| Compound | Method | Adatom–W bond length (shortest) at the most stable site [Å] | Adsorption height at the most stable site, measured from the clean surface's topmost atom [Å] | Bader partial charge at the energetically preferred site [e] | Adatom spin moment magnitude (Hirshfeld) at the preferred adsorption site [Bohr magnetons] |
|---|---|---|---|---|---|
| individual Ir atom on the (110) surface of W | r²SCAN+rVV10 | 2.44 | 1.82 | -0.89 | 0.00 |
| lone Ru adatom on W-terminated WC(0001) with nothing else adsorbed | r²SCAN+rVV10 | 2.47 | 1.83 | -0.60 | 0.66 |